| compound | space group | functional | nearest neighbours (Al–Al) [Å] | nearest neighbours (W–Al) [Å] | nearest neighbours (Zr–Al) [Å] |
|---|---|---|---|---|---|
| ZrWAl6 | P4/mmm | DFT-r2SCAN | 2.73 | 2.73 | 2.73 |